compound & symmetry & case & theory & remark & result \\
\hline
amorphous InGaZnO4 of low density (4.75 g/cm³) & - & O atom (bonded to 2 In and 1 Zn; 3.94 Å from the defect) at an O vacancy holding one H (charge +1; as H on metal; the missing O was bonded to 2 In and 1 Ga; nearest metals Ga at 1.7 Å, In at 2.0 Å, In at 2.4 Å, Ga at 3.3 Å and Zn at 3.8 Å) & DFT (r2SCAN) & such values missed their lab check; a learned potential made the glass & ¹⁷O quadrupolar coupling constant C_Q 4.31 MHz; quadrupole asymmetry parameter η 0.52 \\
silylated a-SiO$_{2}$ (OSiMe3: 2.1 nm⁻², OH: 2.1 nm⁻²) & - & etch step (*O)3Si(OH) + HF(g) → (*O)2SiF(OH) + *OH (HF breaking the Si-O back bond), at the Si that starts bonded to O at 1.60, O at 1.61, O at 1.62 and O at 1.65 Å, whose 1.60 Å bond breaks, 1.45 nm² cell & HSE06-D3(BJ)//r2SCAN+rVV10 & one patch of a glass that a learned potential made; one site of one small amorphous model & calculated electronic band gap of the thin slab prior to the step, with surface states included 6.50 eV; highest occupied level of the slab relative to the vacuum level before reaction -7.68 eV; slab LUMO energy vs. vacuum before the reaction step -1.18 eV; calculated E$_{g}$ of the thin slab at the TS, surface states included 6.50 eV; calculated electronic band gap of the product-adsorbed thin slab, with surface states included 6.50 eV \\
CH adsorbed on the Si-terminated (10$\bar{1}$1) surface of hexagonal MoSi$_{2}$ & - & - & rev-vdW-DF2 & - & smallest bond length between C of the adsorbate and Si of the surface 1.92 Å; smallest bond length between C of the adsorbate and Mo of the surface 2.54 Å; d(C–H) in the adsorbate 1.10 Å \\
clean (111) facet of Cu & - & pentakis(dimethylamido)tantalum adsorbed on a full inhibitor layer of acetic acid (bound by AcOH → C2H3O2* + ½ H2; 6.7 per nm²), less one molecule per cell,, 1.48 nm² cell, gas at 10 Pa & transition-state theory on rev-vdW-DF2//r2SCAN+rVV10 & not checked against measurements; with estimated vibrations & log10 θ$_{mol}$,eq (fractional, non-reactive) at 250 °C -10.4 \\
MoH adsorbed on the Si-terminated Mo$_{3}$Si(110) surface & - & - & r2SCAN+rVV10//rev-vdW-DF2 & the same calculation in rev-vdW-DF2 missed its lab check & formation energy with respect to solid Mo and gas-phase H$_{2}$ 0.79 eV \\
wz-ZnO with a cation-site Be concentration of 33.3% & - & stress-free, one quasi-random Zn32Be16O48 cell & r2SCAN+rVV10 & this method missed its lab check & ordinary component of the high-frequency dielectric tensor, E ⊥ c 3.75; extraordinary component of the high-frequency dielectric tensor, E ∥ c 3.83 \\
Σ61 (954)[-111] symmetric tilt grain boundary in bcc Ta & - & - & DFT-PBEsol & the same calculation in r2SCAN missed its lab check; may depend on the cell's size & GBE (grain boundary energy) 0.824 J/m^2 \\
the reaction Ru(acac)2(CO)2* → Ru(CH3C(O)CHC(CH2)O)(acac)(CO)2* + H* on Ru(0001) precovered with 1.3 acac per nm² & - & 1.59 nm² cell, acac: acetylacetonate & RPBE//rev-vdW-DF2 & the barrier may be too high, as the path starts above the reactants' lowest state; any barrier to entering the layer is left out & transition-state energy referenced to the vapour-phase reactant 1.15 eV \\
wurtzite AlN with O on 6.25% of the anion sites and compensating vacancies on 2.08% of the cation sites & - & (0001) film at +3% biaxial strain, Al47N45O3 cell, single domain & r2SCAN+rVV10 & - & clamped-ion piezoelectric constant e33 -0.26 C/m2; ionic contribution to the piezoelectric coefficient e33 2.40 C/m2; C33 at fixed internal atomic coordinates 402 GPa \\
TiSi & No. 62 & [100](010) slip, between atomic planes 1.82 Å apart, axes b < c < a & PBEsol on r2SCAN geometries & not checked against measurements & unstable stacking energy, atoms relaxed only perpendicular to the fault plane 2362 mJ/m² \\
an O vacancy near the interface of SiO2 on Si(111) & - & 5.6 Å into the amorphous SiO2 from interface 2, at a site bonded to 2 Si & DFT (r2SCAN) & one site in one model; the same calculation in HSE06 missed its lab check & effective Hubbard correlation energy U of the defect at charge +1 -2.11 eV \\
GaN & - & V$_{Ga}$-V$_{N}$ associate, net spin 1 μB at charge +3 and 2 μB at charge +2 & DD-r2SCAN & the spin is unsure; may be a broken-symmetry spin state & mass-weighted atomic displacement between the relaxed +3 and +2 charge states 1.98 amu^½ Å; maximum atomic displacement between charge states +3 and +2 0.21 Å \\